DD-RSH-CAM run on wurtzite CdS (#186), Pb replacing Cd (Pb_Cd) finished: closest lead–sulfur distance, charge state +2 = 2.48 angstrom, lead displacement from the lattice site in the +2 charge state = 0.03 angstrom, closest lead–sulfur distance, charge state +1 = 2.65 angstrom, lead displacement from the lattice site in the +1 charge state = 0.03 angstrom
DFT (r2SCAN) run on Te-doped Si₃Ge (P-4m2, 0.694% of Si sites substituted, 2.5×10²⁰ cm⁻³), chemically ordered alloy, neutral supercell dopants, site coordinated by 2 Si + 2 Ge, host r2SCAN lattice constants, mm2 site symmetry, SOC neglected (remark: not checked against measurements; another form is close in energy, and other methods may prefer it; its carriers are neither clearly free nor bound) finished: doping-induced valence band edge shift (aligned at the host cores) = -0.024 eV, remaining spectral weight at the top of the valence band = 98 %, Te contribution to the valence band maximum = 0.6 %, doping-induced conduction band edge shift (aligned at the host cores) = -0.043 eV, conduction-band-edge spectral weight after doping = 98 %, projection of the CBM state onto Te = 1.8 %
ωB97M-V/C-PCM//B3LYP-D4 run on the aqueous cleavage of the Si-O bond of SiF3-OHf(OH)3 (a cluster model of a silicate of Hf) by HF with H3O⁺, 3 further explicit waters, etchant at 1 mol/L, its parts already together, associative path (remark: this method missed its lab check; includes the metal's uptake of water; the metal may hold too few waters; forms with a further bridge, which can be much lower, were left out) finished: G_rel of the 3rd intermediate (adduct, T = 25 °C, zero at isolated reactants) = -87.8 kJ mol⁻¹, free-energy change at 25 °C on going from the separated reactants to the fourth transition state (in which Si–O breaks and H is transferred) = -63.5 kJ mol⁻¹, relative free energy of the product complex (PC) at 25 °C, with the sum of the isolated reactants set to zero = -78.8 kJ mol⁻¹
PBEsol on r2SCAN geometries run on Ag atom inserted into amorphous Al₃O₃N, charge +1, Fermi level at the gap centre, ⟨lowest-energy site⟩ averaged over the simulation cells (remark: not checked against measurements; a learned potential made the glass) finished: E_sol (ref. bulk Ag) = 1.55 eV, dissolution energy with respect to a free Ag atom = -1.53 eV
rev-vdW-DF2 run on SiH₃I on the Sc/Si-terminated ScSi(010) surface (c < a < b setting) (remark: a pose with a barely broken bond is lower; some starts fell apart, so it may be short-lived) finished: ΔE_ZPE upon adsorption = -0.05 eV, net Bader charge of the adsorbate = -1.17 e, work-function difference between the surface with and without the adsorbate, one adsorbate per 1.16 nm² = 0.79 eV, highest harmonic vibrational frequency of the adsorbate = 2059 cm⁻¹
r2SCAN on r2SCAN+rVV10 geometries run on (0001)-oriented β-Si₃N₄ with surface concentrations of 6.0 × 10¹⁴ NH₂/cm² and 6.0 × 10¹⁴ NH/cm², C atom (in C12H29N3Ta; bonded to 2 H, N and C; one of 4 alike) of the adsorbed product of the step N-H* + Ta(NtBu)(NEt2)3 → N-Ta(NtBu)(NEt2)2* + HNEt2, areal coverage of 0.67 per square nanometer (remark: the product may have lower forms) finished: ground-state q_Bader(C) = 0.42 e, Bader charge on C in the core-hole state, including the charge of the hole = -0.74 e, Bader electrons gained by the adsorbate upon core-hole creation (overestimates the charge transfer) = 0.11, difference between the highest and lowest initial-state C 1s shifts of like atoms = 0.24 eV
DD-r2SCAN run on beta-Ga2O3 (C2/m), S on O's site next to a vacancy of O, on the O site with 3 Ga neighbours at a mean 1.91 Å and the O site with 3 Ga neighbours at a mean 1.87 Å, net spin 1 μB at charge +1 and 0 μB at charge 0, in a metastable form at charge +1 (remark: one charge is never the lowest (negative U); such values missed their lab check) finished: full width at half maximum of the emission band at 0 K for electron capture at charge +1 = 0.53 eV
HSE06 on r2SCAN geometries run on hydroxylated α-Al2O3(0001), with 15.3 bridging OH per nm², then modified (added HCl: 0.7 per nm²), recoil ejection of Cl from the surface, kick along the outward normal to the Cl atom, which has no covalent bonds to the surface and is outermost, 1.37 nm² cell at 0 K (remark: not checked against measurements; it's an ion on the surface but leaves neutral, so this includes moving an electron) finished: E_removal (neutral Cl to infinite separation, unrelaxed) = 5.53 eV
hybrid DFT (HSE06) run on hexagonal La₂O₃, Sn replacing La (Sn_La), charge 0, spin 1/2, about C3v symmetry, nucleus: Sn with 4 O at 2.09 to 2.10 Å, part of the defect and with the most spin (remark: this charge is never the stable one; the isotropic part lacks core polarization) finished: smallest-magnitude ¹¹⁹Sn A-tensor principal component = -13233 MHz, intermediate-magnitude principal value of the ¹¹⁹Sn hyperfine tensor = -13233 MHz, A(¹¹⁹Sn) principal value (largest in magnitude) = -13881 MHz
binary-encounter-Bethe (BEB) theory on G0W0 levels//ωB97X-D3(BJ) run on gaseous SnMeF, name: fluoro(methyl)tin (remark: this method missed its lab check) finished: peak electron-impact TICS = 8.43 Å²
ωB97X-D3(BJ) run on transition state for the gas-phase protolysis reaction Sn(CH₃)₃(OH) + H₂O → Sn(CH₃)₂(OH)₂ + CH₄, reaction path with 2S+1 = 1 finished: distance between the H and C atoms of the bond being made = 1.48 angstrom, forming-bond H-C Mayer BO = 0.41
RPBE//r2SCAN+rVV10 run on slab of GaN(0001) passivated with OH on ¾ of its uppermost Ga atoms and H₂O on the remaining ¼, etch step *Ga + *OH + HF(g) + NH3(g) → *Ga-F + H2O(g) + NH3(g) (HF turning OH into H2O, with NH3 as the proton's relay), 1.05 nm^2 surface supercell (remark: not checked against measurements; a barrierless path may exist; a higher saddle may lie on the way; the polar slab has an unscreened field; the saddle covers only a later part of the step; the saddle may be that of another motion; the surface is metastable, as it has a lower form) finished: barrier height measured from the initial state of the reaction path = 0.60 eV, TS energy relative to separated reactants = -0.01 eV, overall barrier including desorption (largest rise from any state to a later one) = 0.60 eV